[rev-vdW-DF2 on r2SCAN+rVV10 geometries] hydrogenated amorphous SiC with 42 atomic percent hydrogen (simulated as Si40C44H60), reaction Si-CH3 + HBr → Si-Br + CH4 of one molecule with one Si-CH3 bond, at one 1.86 Å bond picked as typical, with the attacked Si bonded to 4 C, and the leaving C to 3 H and 1 Si at angles of 107°, 113° and 114° to the bond (remark: not checked against measurements; the glass is a bond-switching model): insertion energy of the intact molecule from the gas phase to a site beside the bond in the empty glass = 0.14 eV
[PBE0-D3(BJ) on r2SCAN+rVV10 geometries] x = 1.75 composition of a-SiOₓ modeled by Si40O70, reaction Si-Si + HBr → Si-Br + H-Si of one molecule with one Si-Si bond, at one 2.35 Å bond picked as typical, with the attacked Si bonded to 3 O and 1 Si, and the leaving Si to 3 O and 1 Si at angles of 106°, 109° and 117° to the bond (remark: not checked against measurements; the glass is a bond-switching model): insertion energy of the intact molecule from the gas phase to a site beside the bond in the empty glass = -0.17 eV
[PBE0-D3(BJ) on r2SCAN+rVV10 geometries] InGaZnO4 with an amorphous structure, reaction In-O + NH3 → In-NH2 + H-O of one molecule with one In-O bond, at one 2.19 Å bond picked as typical, with the attacked In bonded to 6 O, and the leaving O to 4 In at angles of 108°, 112° and 139° to the bond (remark: not checked against measurements; a learned potential made the glass; the search is unsure in glasses with a metal): insertion energy of the intact molecule from the gas phase to a site beside the bond in the empty glass = 1.14 eV
[PBE0-D3(BJ) on r2SCAN+rVV10 geometries] Ga2O3 with an amorphous structure, reaction Ga-O + H2 → Ga-H + H-O of one molecule with one Ga-O bond, at one 1.92 Å bond picked as typical, with the attacked Ga bonded to 5 O, and the leaving O to 3 Ga at angles of 113° and 115° to the bond (remark: not checked against measurements; a learned potential made the glass; the search is unsure in glasses with a metal): insertion energy of the intact molecule from the gas phase to a site beside the bond in the empty glass = 0.60 eV
[r2SCAN+rVV10] non-crystalline sp² BN, reaction B-N + HCl → B-Cl + H-N of one molecule with one B-N bond, at one 1.44 Å bond picked for a low transition state, with the attacked B bonded to 3 N, and the leaving N to 3 B at angles of 106° and 112° to the bond (remark: not checked against measurements; the glass is a bond-switching model): insertion energy of the intact molecule from the gas phase to a site beside the bond in the empty glass = -0.56 eV
[rev-vdW-DF2 on r2SCAN+rVV10 geometries] amorphous Al2SiO5, reaction Si-O + HCl → Si-Cl + H-O of one molecule with one Si-O bond, at one 1.63 Å bond picked as typical, with the attacked Si bonded to 4 O, and the leaving O to 2 Si at an angle of 137° to the bond (remark: not checked against measurements; a learned potential made the glass; other bonds change too; the search is unsure in glasses with a metal; includes a lasting rearrangement of the glass): insertion energy of the intact molecule from the gas phase to a site beside the bond in the empty glass = 0.46 eV
[PBE0-D3(BJ) on r2SCAN+rVV10 geometries] densified amorphous SiO2, reaction Si-O + HCl → Si-Cl + H-O of one molecule with one Si-O bond, at one 1.63 Å bond picked as typical, with the attacked Si bonded to 4 O, and the leaving O to 2 Si at an angle of 124° to the bond (remark: not checked against measurements; the glass is a bond-switching model): insertion energy of the intact molecule from the gas phase to a site beside the bond in the empty glass = 1.39 eV
[r2SCAN+rVV10] As2Se3 with an amorphous structure, reaction As-Se + HF → As-F + H-Se of one molecule with one As-Se bond, at one 2.41 Å bond picked for a low transition state, with the attacked As bonded to 3 Se, and the leaving Se to 2 As at an angle of 89° to the bond (remark: not checked against measurements; a learned potential made the glass): insertion energy of the intact molecule from the gas phase to a site beside the bond in the empty glass = -0.46 eV
[PBE0-D3(BJ) on r2SCAN+rVV10 geometries] amorphous Y2Si2O7, reaction Si-O + NH3 → Si-NH2 + H-O of one molecule with one Si-O bond, at one 1.67 Å bond picked as typical, with the attacked Si bonded to 4 O, and the leaving O to 2 Si at an angle of 123° to the bond (remark: not checked against measurements; a learned potential made the glass; other bonds change too; the search is unsure in glasses with a metal): insertion energy of the intact molecule from the gas phase to a site beside the bond in the empty glass = 1.98 eV
[r2SCAN+rVV10] hydrogen-free silicon oxycarbide glass with 9 atomic percent carbon (simulated as Si42C10O64), reaction Si-O + CH3OH → Si-OCH3 + H-O of one molecule with one Si-O bond, at one 1.66 Å bond picked as typical, with the attacked Si bonded to 3 O and 1 C, and the leaving O to 2 Si at an angle of 129° to the bond (remark: not checked against measurements; the glass is a bond-switching model): insertion energy of the intact molecule from the gas phase to a site beside the bond in the empty glass = -0.66 eV